According to SevenNet-0 (machine-learned potential), K2PNO6 [Pm, No. 6] has a cell volume per atom of 18.3 Å3/atom.